First-principles data

- orthorhombic HfTiRu in No. 63: MS0 theoretical band-gap energy 0.00 eV
- Cu2ZnGeTe4 in I-4, Pt substituting for Cu (site 2 of 2), 1 in 8: PET-MAD-S 1.6 (machine-learned potential) ΔE_sub 0.57 eV
- tetragonal WFeCo2 in No. 123, point defect Zn_{Fe}, 1 of 8 replaced: MS-PBEl electronic density of states near the Fermi level (within about 0.4 eV) 0.651 states/eV per atom
- monoclinic Ag3Rh3Co6Al4 in No. 8: HSE (remark: doubtful: it includes the strain energy of another functional's geometry) alloy formation enthalpy from the Pm parent compounds Rh3Co3Al2 and Ag3Co3Al2 58.23 meV per atom
- Sc4PdCu2Ga in R-3m: vdW-DF3-opt2 electronic density of states near the Fermi level (within about 0.4 eV) 0.754 states/eV per atom
- tetragonal Mg2PdBi in No. 123, (110) face, film thickness 9.3 Å: LDA (remark: doubtful: it includes the strain energy of another functional's geometry) specific surface energy 0.84 J/m^2
- BaLaAu2Zn2 in P-3m1, Ga substituting for Zn, 12.5% Ga: TM electronic density of states near the Fermi level (within about 0.4 eV) 0.751 states/eV per atom
- orthorhombic magnesium telluride in No. 59, (010) face, film thickness 21.0 Å: HISS+SOC (remark: doubtful: it includes the strain energy of another functional's geometry) specific surface energy 0.27 J/m^2